First-principles data

* AuPd<sub>3</sub>La<sub>2</sub>As<sub>4</sub> (space group P-4m2): r²SCAN nearest neighbours (Pd–As) 2.48 Å, nearest neighbours (Au–As) 2.63 Å, nearest neighbours (La–As) 3.32 Å
* TcTl<sub>2</sub>Br<sub>5</sub>Cl (space group I4mm): r²SCAN+rVV10 volume 29.1 Å³/atom
* Np<sub>3</sub>ScK<sub>4</sub>O<sub>12</sub> (space group C2/m): r²SCAN+U mean Bader basin volume (K) 17.7 Å³, mean Bader basin volume (Sc) 9.1 Å³, mean Bader basin volume (Np) 14.1 Å³, mean Bader basin volume (O) 14.7 Å³
* Sm-type Y (space group R-3m): r²SCAN width of hyperbolic range 0.07 eV, mean interband ε2 from 800 to 2500 nm 28
* RuNiLi<sub>4</sub>O<sub>6</sub> (space group C2): r²SCAN+U quadrupole coupling size (Ru) 36.9 MHz, highest NQR line (Ru) 10.6 MHz
* Nb<sub>2</sub>Si (space group P-62m): r²SCAN elastic constant (C11) 274 GPa, elastic constant (C12) 181 GPa, elastic constant (C13) 144 GPa, elastic constant (C33) 268 GPa, elastic constant (C44) 103 GPa
* SnNbY (space group P4/nmm): r²SCAN nearest neighbours (Nb–Sn) 2.92 Å, nearest neighbours (Y–Sn) 3.08 Å
* AgMg<sub>5</sub>Sc<sub>4</sub> (space group P4/mmm): r²SCAN volume 22.2 Å³/atom
* HfMnSi2 (space group Pbam): r²SCAN states at the Fermi level 0.23 per eV per atom
* Sc5Zr (space group Cm): r²SCAN plasma frequency 2.28 eV, rms Fermi velocity 2.35 ×10⁵ m/s, resistivity times mean free path 23.8 ×10⁻¹⁶ Ω m², lowest plasma frequency 2.00 eV, highest plasma frequency 2.65 eV, resistivity times mean free path along best axis 17.3 ×10⁻¹⁶ Ω m²
* Ir<sub>4</sub>MnCa<sub>2</sub>Ge<sub>3</sub> (space group P-4m2): r²SCAN quadrupole coupling size (Mn) 6.59 MHz, highest NQR line (Mn) 1.98 MHz
* CdCu<sub>2</sub>I<sub>4</sub> (space group P-42m): r²SCAN+rVV10 shifted to the HSE06 gap refractive index at long wavelengths 2.22, electronic permittivity 4.91, refractive index at 589 nm 2.35, birefringence at long wavelengths 0.009, birefringence at 589 nm 0.006, onset of direct absorption at 1 per μm 2.46 eV
* Cu3RuO6 (space group R-3): r²SCAN+U field gradient Vzz (Cu) -13.1 ×10²¹ V/m², field gradient's asymmetry (Cu) 0.04, quadrupole coupling size (Cu) 69.6 MHz, highest NQR line (Cu) 34.8 MHz
* C<sub>13</sub>H<sub>20</sub>BrNO<sub>2</sub> (space group P-1): r²SCAN + spin-orbit coupling valence spin splitting 0.00 meV, valence spin splitting coefficient α 0.00 eV Å, conduction spin splitting 0.00 meV, conduction spin splitting coefficient α 0.00 eV Å
* Ni<sub>3</sub>Te<sub>2</sub> (space group C2/m): r²SCAN+rVV10 reflectance (450 nm) 38 %, reflectance (550 nm) 41 %, reflectance (633 nm) 44 %, reflectance (650 nm) 43 %
* Zr<sub>2</sub>AmEuO<sub>7</sub> (space group Imma): r²SCAN magnetisation 0.93 T, spin polarisation at Fermi level 100 %